RPBE//PBE0-D3(BJ) gives the gas-phase reaction Rh(acac)(cod) → Rh(cyclo[CH2CH2CHCHCH2CHCHCH])(acac) + H (acac: acetylacetonate, cod: 1,5-cyclooctadiene) (remark: not checked against measurements) a ΔH_298K of reaction of 337.3 kJ mol⁻¹.